Calculated properties

Crystal; Space group; System; Theory; Result
NaTlO2; P63/mmc; neutral O vacancy, 32-atom cell, from the pure elements; r2SCAN+D3(BJ); energy of formation 2.6 eV
Pd₃Te₄; I4₁/amd; copper at the palladium position (Cu(Pd)) (4-fold site), substitution level 1/12; PBEsol; substitution energy 0.6 eV